NiCuI4 (C2) by r2SCAN+U+rVV10 -> spacing between the uppermost valence band and the next one of like spin 0.02 eV
Pb4Fe3O8Br (P4/mmm) by r2SCAN+U -> spacing between the uppermost valence band and the next one of like spin 0.00 eV
AgCoF4 (P-1) by r2SCAN+U -> spacing between the uppermost valence band and the next one of like spin 0.01 eV
K2Np(PO4)2 (P-3) by DFT (r2SCAN) -> spacing between the uppermost valence band and the next one of like spin 0.00 eV
CeYBr3 (C2/m) by r2SCAN+rVV10 -> spacing between the uppermost valence band and the next one of like spin 0.00 eV
PmLaBr5 (P2_1/m) by r2SCAN+rVV10 -> spacing between the uppermost valence band and the next one of like spin 0.00 eV
TiSc2S4 (C2/m) by DFT (r2SCAN) -> spacing between the uppermost valence band and the next one of like spin 0.15 eV
GdCu3(OH)6Cl3 (P-3m1) by DFT (r2SCAN) -> spacing between the uppermost valence band and the next one of like spin 0.00 eV
Zn2NpO10P2 (C2/m) by DFT (r2SCAN) -> spacing between the uppermost valence band and the next one of like spin 0.15 eV, ΔE to VB top of opposite spin 0.18 eV
SrAg(CO3)2 (C2/c) by DFT (r2SCAN) -> spacing between the uppermost valence band and the next one of like spin 0.24 eV
vacancy-ordered double perovskite TcCs2Cl6 by r2SCAN+rVV10 -> spacing between the uppermost valence band and the next one of like spin 0.07 eV
NbCrO4 (I4_1md) by r2SCAN+U -> spacing between the uppermost valence band and the next one of like spin 0.07 eV
HfPtNiO6 (P4_2nm) by r2SCAN+U -> spacing between the uppermost valence band and the next one of like spin 0.03 eV
PuU2Ba3O9 (Cm) by r2SCAN+U -> spacing between the uppermost valence band and the next one of like spin 0.02 eV, ΔE to VB top of opposite spin 2.90 eV
MoTlF4 (C2/c) by r2SCAN+U -> spacing between the uppermost valence band and the next one of like spin 0.05 eV
Na2GeOsO6 (P1) by DFT (r2SCAN) -> spacing between the uppermost valence band and the next one of like spin 0.23 eV
Na2NpSnS4 (P2/m) by DFT (r2SCAN) -> spacing between the uppermost valence band and the next one of like spin 0.28 eV
Ba2CaNpO6 (P21/c) by DFT (r2SCAN) -> spacing between the uppermost valence band and the next one of like spin 0.00 eV, ΔE to VB top of opposite spin 0.69 eV
YO (Pmmn) by DFT (r2SCAN) -> spacing between the uppermost valence band and the next one of like spin 0.69 eV
LiPuH2F6 (P2_1/c) by DFT (r2SCAN) -> spacing between the uppermost valence band and the next one of like spin 0.00 eV
In6MnCl8 (R-3) by r2SCAN+U+rVV10 -> spacing between the uppermost valence band and the next one of like spin 0.00 eV
NbTiO4 (Cm) by r2SCAN+U -> spacing between the uppermost valence band and the next one of like spin 0.11 eV
AgGd2RbS4 (Cmcm) by r2SCAN+rVV10 -> spacing between the uppermost valence band and the next one of like spin 0.08 eV
KFe(SeO4)2 (C2/m) by r2SCAN+U -> spacing between the uppermost valence band and the next one of like spin 0.03 eV